Simulation summary

SCAN run on Ta2RhAu in P4/mmm (remark: doubtful: it includes the strain energy of another functional's geometry) finished: ΔH_mix relative to TaRh (P4/mmm) and TaAu (P4/mmm) = -35.63 meV atom⁻¹